## CH<sub>3</sub> transfer from adsorbed Al(N(CH<sub>3</sub>)<sub>2</sub>)(CH<sub>3</sub>) to the Al-terminated Al<sub>3</sub>Ta(110) surface leaving adsorbed Al(N(CH<sub>3</sub>)<sub>2</sub>)
rev-vdW-DF2 results
transition-state Al–C bond length for the bond being broken: 3.84 angstrom
magnitude of the imaginary frequency at the transition state in the rigid-slab approximation: 34 1/cm
E<sub>ZPE</sub>(TS) − E<sub>ZPE</sub>(IS): -0.04 eV

## the gas-phase oxidative addition Mo(CO)5 + CH4 → MoH(CH3)(CO)5
ωB97X-D3(BJ) results
activation entropy ΔS‡ at 298 K and 1 bar for the singlet pathway from isolated reactants: -120.4 J/(mol K)
ΔE<sub>ZPE</sub> (singlet TS minus separated reactants): -5.6 kJ mol⁻¹

## Si-I, Be substitutional, charge -1, spin 1/2, about C3v symmetry
HSE results
remark: probably depends on the cell's size
total spin population on the Be atoms: 0.12 electrons
total spin population on the Si atoms: 0.88 electrons

## polar orthorhombic HfO<sub>2</sub> (space group 29) with cation-site Sr at 3.12% and compensating O vacancies on 1.56% of the O sublattice, (001) film at -3% biaxial strain, one quasi-random Hf31SrO63 cell, uniform polarization reversal with oxygen crossing the cation planes, through Pbcm
LDA results
remark: not checked against measurements
transition-state energy for polarization switching, relative to the initial polar state: 122.7 meV per formula unit
ΔE(reversed − initial), same dopant site occupancy: -0.2 meV per formula unit
switched charge density along c divided by two (P<sub>s</sub>): 64.8 μC/cm²

## bcc Mo(110) roughened by a two-layer-high mound of about one monolayer of its own atoms, 112 Å² surface cell
PBEsol + Boltzmann transport results
remark: the same calculation in r2SCAN missed its lab check
diffuse scattering fraction 1 - p (0 for specular scattering): 0.774
resistivity increase due to surface scattering times film thickness, per surface, for thick films, averaged over the direction of current flow: 7.94 μΩ cm nm
resistivity size-effect coefficient per surface, Δρ × t, thick-film limit, transport along [001]: 9.09 μΩ cm nm
resistivity size-effect coefficient per surface, Δρ × t, thick-film limit, transport along [1-10]: 6.77 μΩ cm nm

## single Ir adatom on Ir(111) with 25% of the surface-layer atoms replaced by Mg
transition-state theory on r2SCAN+rVV10 results
remark: not checked against measurements; the added element's arrangement is assumed; the prefactor is assumed, and may be tenfold off
single-path rate of place exchange between adatom and surface atom at 25 °C: 2.5e-07 s⁻¹
single-path rate of place exchange between adatom and surface atom at 100 °C: 0.0016 s⁻¹
single-path rate of place exchange between adatom and surface atom at 250 °C: 36 s⁻¹
single-path rate of place exchange between adatom and surface atom at 400 °C: 9300 s⁻¹

## fluorinated (111) facet of bixbyite Y<sub>2</sub>O<sub>3</sub> carrying 3.1 F per square nanometre, ligand transfer F* + Si(CH3)4 → CH3* + SiF(CH3)3, which hands CH3 to a top Y atom (originally bonded to 3 O and 3 F), 1.94 nm² cell
r2SCAN+rVV10 results
net Bader charge on the reacting Y atom at the saddle point: 2.19 e
net Bader charge on the reacting F atom at the saddle point: -0.92 e
net Bader charge on the reacting Si atom at the saddle point: 2.98 e
net Bader charge on the reacting C atom at the saddle point: -0.44 e

## free-standing ZrO<sub>2</sub> slab (parent phase: polar orthorhombic Pca21, orientation: (111), cation layers: 5), polar axis c, with 1 × (OH⁻ added on the positive face and H⁺ added on the negative face) per 46 Å² cell
r2SCAN on r2SCAN+rVV10 geometries results
remark: not checked against measurements
surface energy σ (mean of both faces, relative to the crystal and free H2O at 0 K): 0.96 J m-2
energy with respect to the bulk monoclinic (P21/c) phase and isolated H<sub>2</sub>O at 0 K: 325.3 meV per cation
parent-crystal ΔE vs. bulk monoclinic (P21/c): 50.0 meV per cation
energy of reaction of the pristine film with H<sub>2</sub>O, per charge pair formed on its faces (negative if exothermic): -2.197 eV

## Ge DB backed by three Ge atoms near the Ge(001)/Al<sub>2</sub>O<sub>3</sub> interface, 0.7 Å into the Ge from interface 1, the upper (001) face of Ge against Al2O3, total charge +1, reaction: Ge-H + H on an anion → bare Ge + H2
HSE results
remark: one path at one site in one model; an end point may not be fully relaxed; the reactants have a lower arrangement; not checked against measurements
forward energy barrier: 2.30 eV

## Ru(CO)2 adsorbed on Ru(0001) precovered with 11.8 O per nm², 1.02 nm² cell
optB88-vdW//rev-vdW-DF2 results
remark: the same calculation in rev-vdW-DF2 missed its lab check on clean surfaces
formation energy (reference phases: Ru(s), CH<sub>4</sub>(g), H<sub>2</sub>O(g), H<sub>2</sub>(g)): 3.84 eV
ΔE<sub>ads</sub> relative to the clean surface (positive = weaker adsorption): 1.13 eV

## AlH<sub>2</sub>(NH<sub>3</sub>) + H⁺ + 2e⁻ channel in the electron ionization of gas-phase AlH<sub>3</sub>(NH<sub>3</sub>)
CCSD(T)//ωB97X-D3(BJ) results
remark: not checked against measurements
thermochemical threshold at 0 K: 17.34 eV

## amorphous In-Ga-Zn-O (In:Ga:Zn = 10:1:1), O atom (bonded to 3 In and 1 Zn at 1.93 to 2.21 Å), defect-free, quenched sample 2
r²SCAN results
remark: such values missed their lab check; a learned potential made the glass
¹⁷O NMR quadrupolar coupling parameter C_Q: -2.08 MHz
η<sub>Q</sub>: 0.23